Q: What does HSE06 give for the C-C pair (C_Si–C_N) in β-silicon nitride?
A: The binding energy (positive if they attract) (Fermi level at the valence band's top) is 0.69 eV, the binding energy (positive if they attract) (Fermi level at mid-gap) is 0.95 eV and the binding energy (positive if they attract) (between neutral defects) is 1.13 eV.

Q: What does r2SCAN with HSE06 band edges give for a missing Si atom (V_Si) in triclinic Pr5Si2O8(SeO3)3F [P-1, No. 2] (lattice site 2i, frac. coords [0.12, 0.72, 0.38])?
A: The unpaired electrons (charge +3) is 1, the unpaired electrons (charge +2) is 0.00, the unpaired electrons (charge 0) is 0.00, the unpaired electrons (charge -2) is 0.00 and the unpaired electrons (charge -4) is 0.00.